HISS run on hexagonal lanthanum oxide, Cu incorporated on the La sublattice, total spin moment of 0 μB in the 0 charge state and 1 μB in the -1 charge state (remark: it has rearranged away from the named sites; such values missed their lab check) finished: E_em^vert (e⁻ capture, initial q = 0) = 2.68 eV, vertical photoionisation energy for electron release from charge state -1 = 5.46 eV
r2SCAN run on ferroelectric orthorhombic hafnium oxide, C incorporated on the O sublattice, O site type: 4 × Hf at mean 2.18 Å, spin polarization 0 μB at q = +4 and 1 μB at q = +3, metastable minimum used for q = +4 (remark: it has rearranged away from the named sites; such energies were too low in their lab check) finished: E_em^vert (e⁻ capture, initial q = +4) = 1.92 eV, vertical photoionisation energy for electron release from charge state +3 = 4.71 eV, vertical optical emission energy, defect to valence band, charge +3 before capture = 0.23 eV, vertical optical transition energy for hole ionization at q = +4 = 3.02 eV